DFT results

ordered Rb2Se0.5Te0.5 (R-3m, rhombohedral), (11-20) in-plane biaxial strain of -2.4% | PET-OMat-S+D3(BJ) (machine-learned potential) | strain energy: 3.587 meV atom⁻¹ | mean biaxial stress (tension positive): -0.540 GPa
zinc-blende CdSe, (110) in-plane biaxial strain of -3% | PET-OMat-S (machine-learned potential) | strain energy: 12.26 meV atom⁻¹ | mean biaxial stress (tension positive): -2.202 GPa